compound & method & smallest bond length between C of the adsorbate and Rh of the surface [angstrom] & maximum C-N bond length within the adsorbate [angstrom] & intra-adsorbate C–C bond length [angstrom] & carbon–hydrogen bond length in the adsorbate [angstrom] \\
\hline
CNC(CH2)NC/Rh(111) & rev-vdW-DF2 & 2.02 & 1.39 & 1.36 & 1.09 \\